Computed values

Crystal & Space group & System & Method & Remark & Result \\
\hline
cubic perovskite CaTiO$_{3}$ & - & - & WC & - & lowest optical-branch frequency at the BZ center (negative for an imaginary mode) -110.8 cm-1 \\
Mg$_{2}$LiSc$_{3}$In$_{2}$ & P$\bar{4}$m2 & - & MACE-MPA-0 (machine-learned potential) & - & lowest optical-branch frequency at the BZ center (negative for an imaginary mode) 62.65 cm-1 \\
TaNiGeSi & Pmn2$_{1}$ & - & PET-OMat-S (machine-learned potential) & - & lowest optical-branch frequency at the BZ center (negative for an imaginary mode) 31.83 cm-1 \\
wurtzite AlSb & - & -1.2% isotropic strain within the (11$\bar{2}$0) plane & DFT-PBE & - & lowest optical-branch frequency at the BZ center (negative for an imaginary mode) 44.28 cm-1 \\
ordered Sc$_{0.5}$In$_{0.5}$N & Pmn2$_{1}$ & under uniaxial strain of +2.4% in the [001] direction, other dimensions fixed & DFT-PBEsol & - & lowest optical-branch frequency at the BZ center (negative for an imaginary mode) 95.42 cm-1; average electronic part of the relative permittivity 7.067; directionally averaged long-wavelength refractive index 2.659 \\
TiSnSe4 & P3m1 & +2.25% uniaxial strain along [0001], other dimensions held & PET-MAD-S 1.6+D3(BJ) (machine-learned potential) & - & lowest optical-branch frequency at the BZ center (negative for an imaginary mode) 20.15 cm-1 \\
Ge$_{7}$C & P3m1 & - & DFT-PBEsol & - & lowest optical-branch frequency at the BZ center (negative for an imaginary mode) 49.87 cm-1 \\
ordered CGe$_{2.5}$Si$_{2.5}$ & P3m1 & - & GFN1-xTB (tight binding) & - & lowest optical-branch frequency at the BZ center (negative for an imaginary mode) -48.49 cm-1 \\
Rb$_{2}$Te & P6$_{3}$/mmc & - & DFT (LDA) & - & lowest optical-branch frequency at the BZ center (negative for an imaginary mode) 42.18 cm-1 \\
Au$_{3}$Ag$_{3}$Sn$_{2}$ & Pmm2 & - & PET-OMAD-S (machine-learned potential) & - & lowest optical-branch frequency at the BZ center (negative for an imaginary mode) 37.98 cm-1 \\
cubic GaAs & - & +3% equibiaxial strain in (001), other strain components zero & revPBE & - & lowest optical-branch frequency at the BZ center (negative for an imaginary mode) 231.9 cm-1 \\
ordered W$_{0.5}$Mo$_{0.5}$S$_{2}$ & - & atomically thin sheet & PET-OMat-S (machine-learned potential) & - & lowest optical-branch frequency at the BZ center (negative for an imaginary mode) 142.0 cm-1 \\
Al4P2AsSb & Pmm2 & +1% uniaxial strain along [100] & DFT-PBE & - & lowest optical-branch frequency at the BZ center (negative for an imaginary mode) 72.18 cm-1 \\
CuPt-ordered Ga$_{0.5}$Al$_{0.5}$As & R3m & pressure: 1 GPa & DFT (r2SCAN) & - & lowest optical-branch frequency at the BZ center (negative for an imaginary mode) 67.28 cm-1 \\
rhombohedral BaTiO3 & R3m & -0.8% biaxial strain in the (10-10) plane & rigid-ion Morse (force field) & - & lowest optical-branch frequency at the BZ center (negative for an imaginary mode) 191.4 cm-1 \\
AsI3 & P63 & - & rev-vdW-DF2 & - & lowest optical-branch frequency at the BZ center (negative for an imaginary mode) 37.80 cm-1 \\
Zn2SeTe & P3m1 & - & DFT-PBEsol & - & lowest optical-branch frequency at the BZ center (negative for an imaginary mode) 43.96 cm-1 \\
NiNaF$_{3}$ & Pm$\bar{3}$m & - & PBE+U & doubtful & lowest optical-branch frequency at the BZ center (negative for an imaginary mode) -32.48 cm-1 \\
ordered YSc$_{0.5}$Al$_{0.5}$N$_{2}$ & R$\bar{3}$m & - & PET-OMat-S (machine-learned potential) & - & lowest optical-branch frequency at the BZ center (negative for an imaginary mode) 97.85 cm-1 \\
ordered Sn$_{0.5}$GeSi$_{1.5}$N$_{4}$ & Pm & - & PET-MAD-S 1.6 (machine-learned potential) & - & lowest optical-branch frequency at the BZ center (negative for an imaginary mode) 90.26 cm-1 \\
Mg$_{5}$ZnSe$_{6}$ & P4/mmm & - & DFT (r2SCAN) & - & lowest optical-branch frequency at the BZ center (negative for an imaginary mode) -53.00 cm-1 \\
BaZrGe$_{2}$Si$_{2}$ & Imm2 & - & PET-OMAD-S (machine-learned potential) & - & lowest optical-branch frequency at the BZ center (negative for an imaginary mode) -30.76 cm-1 \\
In$_{3}$P$_{2}$As & P3m1 & - & DFT (LDA) & - & lowest optical-branch frequency at the BZ center (negative for an imaginary mode) 42.36 cm-1 \\
cubic LaAlO$_{3}$ & Pm$\bar{3}$m & +1% isotropic strain within the (111) plane & PET-OMat-S (machine-learned potential) & - & lowest optical-branch frequency at the BZ center (negative for an imaginary mode) 117.4 cm-1 \\
GeCTe$_{4}$ & Cc & - & MACE-MPA-0 (machine-learned potential) & - & lowest optical-branch frequency at the BZ center (negative for an imaginary mode) 13.85 cm-1 \\
RuAl$_{2}$ & I4/mmm & pressure: 5 GPa & DFT-PBEsol & - & lowest optical-branch frequency at the BZ center (negative for an imaginary mode) 267.9 cm-1 \\
ZrGeO$_{4}$ & Cmmm & - & PET-OMat-S (machine-learned potential) & - & lowest optical-branch frequency at the BZ center (negative for an imaginary mode) 100.2 cm-1 \\
Ca3CTe & Pm-3m & -2.25% uniaxial strain along [001] & PET-MAD-S 1.6 (machine-learned potential) & - & lowest optical-branch frequency at the BZ center (negative for an imaginary mode) 86.78 cm-1 \\
B3 ZnO & - & -0.5% isotropic strain within the (111) plane & PET-OMat-S (machine-learned potential) & - & lowest optical-branch frequency at the BZ center (negative for an imaginary mode) 365.8 cm-1 \\
Pt$_{2}$ZnAg & P4/mmm & -3% equibiaxial strain in (001), other strain components zero & MACE-MPA-0 (machine-learned potential) & - & lowest optical-branch frequency at the BZ center (negative for an imaginary mode) 105.0 cm-1 \\
ordered In$_{0.25}$Ga$_{0.75}$As & Amm2 & +4.5% equibiaxial strain in (001), other strain components zero & DFT-PBEsol & - & lowest optical-branch frequency at the BZ center (negative for an imaginary mode) 53.18 cm-1 \\
Nb$_{6}$As$_{5}$P & C2 & - & DFT-PBEsol & - & lowest optical-branch frequency at the BZ center (negative for an imaginary mode) 117.9 cm-1 \\